Computed values

YSc2P3 in I4/mmm
functional: r2SCAN
electronic density of states near the Fermi level (within about 0.2 eV): 0.091 states/eV per atom

CsMnO$_2$ in Fd-3m
functional: r2SCAN
electronic density of states near the Fermi level (within about 0.2 eV): 0.281 states/eV per atom
spin polarisation of the electronic states near the Fermi level: 100 %
max. atomic spin moment m$_s$: 3.396 μB

La$_4$PtZn$_2$Pd in Pmm2
functional: r²SCAN+rVV10
electronic density of states near the Fermi level (within about 0.2 eV): 0.903 states/eV per atom

UAl2 in Fd-3m, +1% uniaxial strain along [001]
functional: HISS
electronic density of states near the Fermi level (within about 0.2 eV): 0.275 states/eV per atom
spin polarisation of the electronic states near the Fermi level: -34.25 %
max. atomic spin moment m$_s$: 2.514 μB

titanium(IV) carbide in P-6m2
functional: SCAN
electronic density of states near the Fermi level (within about 0.2 eV): 0.179 states/eV per atom
average electron speed at the Fermi level: 2.494 10⁵ m/s

Sc$_2$MnCuSn$_4$ in Amm2, on the lattice of Sc2MnCuGa4
functional: r2SCAN
electronic density of states near the Fermi level (within about 0.2 eV): 0.385 states/eV per atom

CsCl-type iron monosilicide, -1.5% uniaxial strain along [001]
functional: PBEsol
electronic density of states near the Fermi level (within about 0.2 eV): 0.352 states/eV per atom
strain-induced change in total energy: 3.122 meV/atom
applied uniaxial stress (σ > 0 for tension): -6.505 GPa

ThSi2-type uranium disilicide
functional: PBEsol+SOC
electronic density of states near the Fermi level (within about 0.2 eV): 1.994 states/eV per atom

PtNi$_6$Ge in P-6m2, no spin
functional: r2SCAN
electronic density of states near the Fermi level (within about 0.2 eV): 1.741 states/eV per atom
E − E(FM start): 23.49 meV per Ni atom

SrMg2Cu in Cmcm
functional: LDA
remark: doubtful: the k-mesh, or the interpolation on it, may be too coarse
electronic density of states near the Fermi level (within about 0.2 eV): 0.573 states/eV per atom

CoFe in Pnma, on the lattice of CoRh
functional: HSE06
electronic density of states near the Fermi level (within about 0.2 eV): 0.285 states/eV per atom
spin polarisation of the electronic states near the Fermi level: -19.83 %
max. atomic spin moment m$_s$: 3.331 μB
measured: unstrained Fe0.5Co0.5 (alloy): ordered moment = 2.9 μB (for Fe, neutron diffraction)

Hf2TaS2Se4 in P3m1, +0.8% uniaxial strain along [0001]
functional: MS-PBEl
electronic density of states near the Fermi level (within about 0.2 eV): 0.291 states/eV per atom

Mn4Co2PbSi in P-4m2
functional: PBEsol
remark: doubtful
electronic density of states near the Fermi level (within about 0.2 eV): 0.735 states/eV per atom
spin polarisation of the electronic states near the Fermi level: 47.14 %
max. atomic spin moment m$_s$: 2.987 μB

TiZrCN in P4/mmm
functional: LDA
electronic density of states near the Fermi level (within about 0.2 eV): 0.290 states/eV per atom
average electron speed at the Fermi level: 6.757 10⁵ m/s

Hf$_4$Ti$_2$SiGe$_3$ in Amm2, +1.2% uniaxial strain along [100]
functional: SOGGA
electronic density of states near the Fermi level (within about 0.2 eV): 0.858 states/eV per atom
strain-induced change in total energy: 1.422 meV/atom
applied uniaxial stress (σ > 0 for tension): 2.136 GPa

Cr$_8$Al in I4/mmm, +0.5% uniaxial strain along [001]
functional: PBEsol
electronic density of states near the Fermi level (within about 0.2 eV): 0.738 states/eV per atom
strain-induced change in total energy: 0.371 meV/atom
applied uniaxial stress (σ > 0 for tension): 2.054 GPa